First-principles data

With DFT-r2SCAN, we obtain for Fe3Ir2Ni5 (space group P3m1, trigonal) an average DOS within approximately ±0.2 eV of the Fermi level of 1.139 states/eV per atom, a spin polarisation near the Fermi level of -50.56 % and a maximum site-projected spin moment of 2.850 Bohr magnetons.

With DFT-HSE06, we obtain for WAs2 (tungsten diarsenide) (space group C2/m, monoclinic) (+1.6% (001) biaxial strain) an average DOS within approximately ±0.2 eV of the Fermi level of 0.316 states/eV per atom.

Calculations on CrMoRu6 (space group P-6m2, hexagonal) with DFT-PBEsol yield an average DOS within approximately ±0.2 eV of the Fermi level of 1.052 states/eV per atom.

With DFT-r2SCAN, we obtain for Pd6Te (space group R-3m) an average DOS within approximately ±0.2 eV of the Fermi level of 0.643 states/eV per atom.

Calculations on Sr2Ca3Pt2 (space group C2/m, monoclinic) with DFT (LDA) yield an average DOS within approximately ±0.2 eV of the Fermi level of 0.379 states/eV per atom.

With vdW-DF3-opt2, we obtain for SrY4S5 (space group R-3m, rhombohedral) (remark: doubtful) an average DOS within approximately ±0.2 eV of the Fermi level of 0.364 states/eV per atom.

With HSE12, we obtain for Zr3TiAs4 (space group P3m1) an average DOS within approximately ±0.2 eV of the Fermi level of 0.254 states/eV per atom.

Calculations on ZrTiSe4 (space group P2/m, monoclinic) (uniaxial [010] strain of -3%) with vdW-DF3-opt2 yield an average DOS within approximately ±0.2 eV of the Fermi level of 0.230 states/eV per atom, an elastic strain energy of 7.024 meV atom⁻¹ and an axial stress under uniaxial loading (tensile positive) of -3.151 GPa.

With DFT (LDA), we obtain for Rb2Sc2Bi2S (space group I4/mmm, tetragonal) (cell parameters taken from Cs2Sc2Bi2S) an average DOS within approximately ±0.2 eV of the Fermi level of 0.274 states/eV per atom.

With SCAN, we obtain for Pd2Pt2Al (space group I4/mmm, tetragonal) (uniaxial [100] strain of +3%) an average DOS within approximately ±0.2 eV of the Fermi level of 0.955 states/eV per atom.

With DFT-HSE06, we obtain for Nb8Rh (space group Fmmm, orthorhombic) an average DOS within approximately ±0.2 eV of the Fermi level of 0.768 states/eV per atom.

Calculations on Au3InSn2 (space group P6/mmm, hexagonal) with WC yield an average DOS within approximately ±0.2 eV of the Fermi level of 0.451 states/eV per atom.

Calculations on Hf4IrZn3 (space group Pmmm, orthorhombic) with OFR2 yield an average DOS within approximately ±0.2 eV of the Fermi level of 0.501 states/eV per atom.

Calculations on PdNiSn4 (space group P4/mmm, tetragonal) (uniaxial [001] strain of +1.5%) with DFT-r2SCAN yield an average DOS within approximately ±0.2 eV of the Fermi level of 0.388 states/eV per atom, an elastic strain energy of 1.424 meV atom⁻¹ and an axial stress under uniaxial loading (tensile positive) of 1.498 GPa.

Calculations on PrAuAl3 (space group I4mm, tetragonal) with TM yield an average DOS within approximately ±0.2 eV of the Fermi level of 0.665 states/eV per atom, a spin polarisation near the Fermi level of 51.45 % and a maximum site-projected spin moment of 2.010 Bohr magnetons.

With DFT-r2SCAN, we obtain for Sr2Pt3AuPb4 (space group P-4m2, tetragonal) an average DOS within approximately ±0.2 eV of the Fermi level of 0.465 states/eV per atom.